Computed values

Crystal	Space group	System	Functional	Result
PtNi$_5$(110) surface	P4/mmm	5.5 Å film	r²SCAN	surface energy σ 2.35 J/m2
SnPt$_4$S$_3$Se$_7$	P3m1	Br dopant on a S site (site 2 of 3), 1 in 12	r²SCAN+rVV10	theoretical largest energy gap near the Fermi level 0.228 eV; theoretical energy of the lowest unoccupied state relative to the highest occupied state 0.000 eV